{"formula": "SiMe2Cl2 adsorbed on amorphous HfO2 with 6.7 OH per nm²", "case": "coverage 0.84 per nm², intact", "xc": "rev-vdW-DF2//r²SCAN+rVV10", "remark": "not checked against measurements; one small patch, and a learned potential made the glass; at best metastable, as a reacted form is lower in r2SCAN+rVV10; a bond of the surface opens", "binding energy to the surface (negative if bound) [eV]": -0.76}
{"formula": "acetic acid adsorbed on amorphous SiO2 with 4.1 OH per nm²", "case": "molecularly adsorbed at 0.69 per nm²", "xc": "RPA+rSE@PBEsol//r²SCAN+rVV10", "remark": "the same calculation in CCSD(T)-corrected RPA+rSE missed its lab check; one small patch, and a learned potential made the glass; the surface is metastable, as it has a lower form", "binding energy to the surface (negative if bound) [eV]": -1.06}
{"formula": "adsorbed AlH(CH₃)₂ on Al-terminated RuAl(100) carrying 22.3 pre-adsorbed Ru per nm²", "case": "supercell area of 1.07 nm²", "xc": "r²SCAN+rVV10//rev-vdW-DF2", "remark": "the same calculation in rev-vdW-DF2 missed its lab check on clean surfaces; a bond is so stretched that an adsorbate may be little more than its pieces; the program warned about an electronic state; an adsorbed state may be short-lived; it may split as it lands; the layer is metastable", "ΔE_ads (negative for stable adsorption) [eV]": -4.56, "adsorption energy relative to that on the clean surface (positive = destabilized) [eV]": -2.33}
{"formula": "Ru(CH2CHCH2)2(cod) adsorbed on Ru(0001)", "case": "cod: 1,5-cyclooctadiene", "xc": "rev-vdW-DF2", "remark": "this method missed its lab check", "ΔE_ads (negative for stable adsorption) [eV]": -1.47, "reaction energy of formation from solid ruthenium, gaseous CH₄ and gaseous H₂ [eV]": 13.13}
{"formula": "HF on clean amorphous Al₂O₃", "case": "molecularly adsorbed at 0.90 per nm²", "xc": "RPBE-D3//r²SCAN+rVV10", "remark": "not checked against measurements; one small patch, and a learned potential made the glass; at best metastable, as a reacted form is lower in r2SCAN+rVV10", "binding energy to the surface (negative if bound) [eV]": -0.79}
{"formula": "HF adsorbed on fluorinated bixbyite In2O3(111), with 3.4 bridging F per nm²", "case": "coverage 0.56 per nm², intact", "xc": "r²SCAN+rVV10", "remark": "not checked against measurements; partly dissociated, with a bond stretched by over 18%; at best metastable, as a reacted form is lower in r2SCAN+rVV10; a bond of the surface opens", "binding energy to the surface (negative if bound) [eV]": -1.16}
{"formula": "AlMe2Cl adsorbed on bare rutile TiO2(110)", "case": "molecularly adsorbed at 0.87 per nm²", "xc": "RPA@PBEsol//r²SCAN+rVV10", "remark": "not checked against measurements; depends on the slab's thickness; counts from the monomer, though the vapour can be largely dimers", "binding energy to the surface (negative if bound) [eV]": -1.84}
{"formula": "GaEt3 adsorbed on Si0.5Ge0.5(100), with OH on each dimer's Si and H on its Ge, on alternate sides of the row", "case": "molecularly adsorbed at 0.82 per nm²", "xc": "ωB97M-V//r²SCAN+rVV10", "remark": "not checked against measurements; one random arrangement of the alloy", "binding energy to the surface (negative if bound) [eV]": -1.15}